DFT results

B8Zr (space group P-1, no. 2) was studied in r²SCAN, where its density equals 3.95 g/cm³, its energy above competing phases equals 99 meV/atom, its cohesive energy equals 6.39 eV/atom and its states at Fermi level equals 0.10 per eV per atom. Within r²SCAN, calcium selenate (space group C2/c, no. 15) is found to have a density of 4.60 g/cm³ and a cohesive energy of 4.16 eV/atom. Measurements on CaSeO4 (tetragonal, I41/a) find a density of 3.93 g/cm³. Al3FeMn2 (space group P-3m1, no. 164) was studied in GGA-PBEsol, where its density equals 5.62 g/cm³ and its states at Fermi level equals 0.76 per eV per atom. Within r²SCAN, Co3In (space group Cmcm, no. 63) is found to have a net moment of 0.00 μB per atom. MoPtTe4 (space group P-1, no. 2) was studied in r2SCAN+rVV10, where its energy of formation equals -0.33 eV per atom. Within r2SCAN+U, BeF6Mn2 (space group I4_1/acd, no. 142) is found to have a bulk modulus of 105 GPa. Tl4TiO4 (space group P-1) was studied in r2SCAN+rVV10, where its energy of formation equals -1.61 eV per atom. Within r2SCAN+rVV10, S4SnZr (space group P2/m, no. 10) is found to have a density of 4.05 g/cm³, an energy above competing phases of 66 meV/atom and a cohesive energy of 4.72 eV/atom. CsFeO2 (space group P2_13, no. 198) was studied in r2SCAN+U, where its net moment equals 0.00 μB per atom. Within r²SCAN, CoLa2N3 (space group Immm, no. 71) is found to have a largest atomic moment of 1.53 μB, a magnetisation of 0.28 T, a size of the spin polarisation at Fermi level of 68 % and a lead of parallel spins over the best other order of 9 meV per magnetic atom. Within r²SCAN, Cs2Cr3H10 (space group C2/m) is found to have an energy of formation of -0.14 eV per atom. N4Sr2TiV (space group P4mm, no. 99) was studied in PBEsol+DMFT at 600 K, where its magnetic ions' share of the states at the poorer edge of the gap by DMFT, taken as 0 if there is no gap or a wide band sets it equals 0.00 %.